1. Ca3CrN3 in Cmcm, (0 0 1) surface plane, 10.0 Å thin film: r2SCAN+rVV10 largest local spin magnetic moment μ_spin 0.761 μB
2. Cd6SnO8 in Fm-3m: PBEsol E_f -1.22 eV atom⁻¹
3. YScIn2N4 in P2_1/m: r2SCAN computed largest energy gap near the Fermi level 1.597 eV, computed highest occupied to lowest unoccupied eigenvalue gap 1.597 eV
4. Ru5Ni3 in C2/m: r2SCAN Ni–neighbour distance averaged over the 12 closest atoms 2.606 Å